First-principles data

| Crystal | Symmetry | System | Method | Remark | Result | expt. |
|---|---|---|---|---|---|---|
| Li2 Na1 Rh3 Sn3 Zr3 | Imm2 | at 12 GPa | DFT (PBEsol) | - | lowest Γ-point phonon frequency excluding acoustic modes (imaginary reported as negative) 108.7 cm-1 | - |
| SrHfPt2 | P4/mmm | - | hybrid DFT (HSE06) | without LO-TO splitting | highest-frequency Γ mode without LO–TO splitting 153 cm-1 | - |
| Nb1 O4 Ti1 | I-4m2 | +2% strain along the [001] axis, no transverse cell relaxation | PBEsol+DMFT | - | computed E_g 0.00 eV | - |
| In2Ga3As5 | I-4m2 | on the lattice of In2Ga3Sb5 | DFT (PBEsol) | - | computed E_g 0.00 eV | Ga0.6In0.4As (alloy, F-43m): band gap = 0.9 eV (polycrystal, direct, n-type, extrapolated to 0 K, optical absorption) |